Simulation summary

low-density amorphous structure of InGaZnO₄ at 5.53 grams per cubic centimetre, O atom (of a hydroxyl; neighbours In at 2.15 Å (which has 6 O), In at 2.19 Å (6 O), In at 2.48 Å (6 O); H at 0.964 Å; 0.96 Å from the defect) at interstitial H (charge +1; as a hydroxyl; nearest metals In at 2.6 Å, Zn at 2.7 Å, In at 2.8 Å, Ga at 3.0 Å and In at 3.1 Å), spectrum broadened by 1 eV, photon energies calibrated using the experimental ZnO peak by LAK with a full core hole on r²SCAN geometries (remark: not checked against measurements; a learned potential made the glass) → O K-edge XANES peak height (absolute cross section, peak 1 of 2) 1.27 Mb, O K-edge absorption cross section at the 2nd of 2 peaks 0.83 Mb
amorphous In-Ga-O with In:Ga = 1:5, O atom (neighbours Ga at 1.86 Å (which has 4 O), Ga at 1.88 Å (5 O), Ga at 2.10 Å (5 O)), quenched, defect-free, sample ID 2, 1 eV broadening applied, energy calibrant: measured ZnO peak by LAK with a full core hole on r²SCAN geometries (remark: not checked against measurements; a learned potential made the glass) → O K-edge XANES peak height (absolute cross section, peak 1 of 3) 1.34 Mb, O K-edge absorption cross section at the 2nd of 3 peaks 0.70 Mb, O K-edge NEXAFS cross section at the 3rd of 3 maxima 0.49 Mb
amorphous Ga-Zn-O with Ga:Zn = 1:1, O atom (neighbours Ga at 1.83 Å (which has 4 O), Ga at 1.87 Å (4 O), Ga at 2.18 Å (6 O); 2.01 Å from the defect) at an O vacancy (charge +2; the missing O was bonded to 2 Ga and 1 Zn; nearest metals Zn at 1.6 Å, Ga at 2.2 Å, Ga at 2.6 Å, Zn at 3.2 Å and Ga at 3.3 Å), spectrum broadened by 1 eV, photon energies calibrated using the experimental ZnO peak by LAK with a full core hole on r²SCAN geometries (remark: not checked against measurements; a learned potential made the glass; includes a lasting rearrangement of the glass) → O K-edge XANES peak height (absolute cross section, peak 1 of 2) 0.92 Mb, O K-edge absorption cross section at the 2nd of 2 peaks 0.94 Mb
am-In₂O₃, O atom (neighbours In at 2.01 Å (which has 6 O), In at 2.05 Å (6 O), In at 2.11 Å (6 O)), quenched, defect-free, sample ID 7, 1 eV broadening applied, energy calibrant: measured ZnO peak by r²SCAN with a full core hole (remark: not checked against measurements; a learned potential made the glass) → O K-edge XANES peak height (absolute cross section, peak 1 of 4) 0.89 Mb, O K-edge absorption cross section at the 2nd of 4 peaks 0.71 Mb, O K-edge NEXAFS cross section at the 3rd of 4 maxima 0.87 Mb, cross section at the 4th of 4 maxima in the O K-edge XANES 0.36 Mb
amorphous mixed oxide of indium, gallium and zinc in the atomic proportions 1:4:1, O atom (neighbours Ga at 1.84 Å (which has 4 O), Zn at 1.98 Å (4 O), Zn at 2.09 Å (4 O), Zn at 2.16 Å (4 O)), quenched, defect-free, sample ID 8, 1 eV broadening applied, energy calibrant: measured ZnO peak by r²SCAN with half a core hole (remark: not checked against measurements; a learned potential made the glass) → O K-edge XANES peak height (absolute cross section, peak 1 of 3) 1.14 Mb, O K-edge absorption cross section at the 2nd of 3 peaks 1.22 Mb, O K-edge NEXAFS cross section at the 3rd of 3 maxima 0.40 Mb
amorphous mixed oxide of indium, gallium and zinc in the atomic proportions 10:1:1, O atom (neighbours Ga at 1.90 Å (which has 4 O), In at 2.15 Å (5 O), In at 2.17 Å (5 O)), quenched, defect-free, sample ID 7, 1 eV broadening applied, energy calibrant: measured ZnO peak by r²SCAN with a full core hole (remark: not checked against measurements; a learned potential made the glass) → O K-edge XANES peak height (absolute cross section, peak 1 of 3) 0.98 Mb, O K-edge absorption cross section at the 2nd of 3 peaks 0.89 Mb, O K-edge NEXAFS cross section at the 3rd of 3 maxima 0.40 Mb
amorphous mixed oxide of indium, gallium and zinc in the atomic proportions 2:3:1, O atom (neighbours Ga at 1.91 Å (which has 4 O), In at 2.14 Å (5 O), In at 2.38 Å (6 O), In at 2.39 Å (6 O)), quenched, defect-free, sample ID 5, 1 eV broadening applied, energy calibrant: measured ZnO peak by LAK with a full core hole on r²SCAN geometries (remark: not checked against measurements; a learned potential made the glass) → O K-edge XANES peak height (absolute cross section, peak 1 of 3) 1.30 Mb, O K-edge absorption cross section at the 2nd of 3 peaks 0.62 Mb, O K-edge NEXAFS cross section at the 3rd of 3 maxima 0.55 Mb
amorphous In-Ga oxide (In:Ga = 3:1), O atom (of a hydroxyl; neighbours Ga at 1.94 Å (which has 4 O), In at 2.29 Å (5 O), In at 2.35 Å (6 O); H at 0.978 Å; 0.98 Å from the defect) at interstitial H (charge +1; as a hydroxyl; nearest metals Ga at 2.4 Å, In at 2.6 Å, In at 2.7 Å, In at 3.4 Å and In at 3.6 Å), 1 eV broadening, energy scale calibrated to ZnO's measured peak by LAK with a full core hole on r²SCAN geometries (remark: not checked against measurements; a learned potential made the glass) → O K-edge XANES peak height (absolute cross section, peak 1 of 3) 1.91 Mb, O K-edge absorption cross section at the 2nd of 3 peaks 0.82 Mb, O K-edge NEXAFS cross section at the 3rd of 3 maxima 0.43 Mb
amorphous Ga-Zn-O with Ga:Zn = 1:2, O atom (neighbours Ga at 1.87 Å (which has 4 O), Ga at 1.91 Å (4 O), Zn at 2.00 Å (4 O), Zn at 2.38 Å (5 O)), quenched, defect-free, sample ID 2, 1 eV broadening applied, energy calibrant: measured ZnO peak by r²SCAN with half a core hole (remark: not checked against measurements; a learned potential made the glass) → O K-edge XANES peak height (absolute cross section, peak 1 of 3) 1.20 Mb, O K-edge absorption cross section at the 2nd of 3 peaks 1.25 Mb, O K-edge NEXAFS cross section at the 3rd of 3 maxima 0.84 Mb
amorphous Ga-Zn-O with Ga:Zn = 1:5, O atom (neighbours Ga at 1.85 Å (which has 4 O), Zn at 1.93 Å (4 O), Zn at 1.96 Å (4 O); 3.1 Å from the defect) at an O vacancy (charge 0; the missing O was bonded to 4 Zn; nearest metals Zn at 1.6 Å, Zn at 1.7 Å, Zn at 1.9 Å, Zn at 2.4 Å and Zn at 3.1 Å), spectrum broadened by 1 eV, photon energies calibrated using the experimental ZnO peak by r²SCAN with half a core hole (remark: not checked against measurements; a learned potential made the glass) → O K-edge XANES peak height (absolute cross section, peak 1 of 3) 1.06 Mb, O K-edge absorption cross section at the 2nd of 3 peaks 1.25 Mb, O K-edge NEXAFS cross section at the 3rd of 3 maxima 0.48 Mb
amorphous In-Zn-O with In:Zn = 2:1, O atom (neighbours In at 2.10 Å (which has 5 O), In at 2.12 Å (4 O), Zn at 2.18 Å (4 O), In at 2.27 Å (5 O); 2.89 Å from the defect) at an O vacancy (charge 0; the missing O was bonded to 3 In and 1 Zn; nearest metals In at 1.2 Å, In at 2.2 Å, In at 2.4 Å, Zn at 2.6 Å and In at 3.6 Å), spectrum broadened by 1 eV, photon energies calibrated using the experimental ZnO peak by LAK with a full core hole on r²SCAN geometries (remark: not checked against measurements; a learned potential made the glass; it may ionize in a larger cell) → O K-edge XANES peak height (absolute cross section, peak 1 of 3) 1.04 Mb, O K-edge absorption cross section at the 2nd of 3 peaks 0.64 Mb, O K-edge NEXAFS cross section at the 3rd of 3 maxima 0.34 Mb
amorphous Ga-Zn-O with Ga:Zn = 5:1, O atom (neighbours Ga at 1.83 Å (which has 5 O), Ga at 1.84 Å (4 O), Zn at 2.01 Å (5 O)), quenched, defect-free, sample ID 8, 1 eV broadening applied, energy calibrant: measured ZnO peak by r²SCAN with half a core hole (remark: not checked against measurements; a learned potential made the glass) → O K-edge XANES peak height (absolute cross section, peak 1 of 3) 0.89 Mb, O K-edge absorption cross section at the 2nd of 3 peaks 1.17 Mb, O K-edge NEXAFS cross section at the 3rd of 3 maxima 0.41 Mb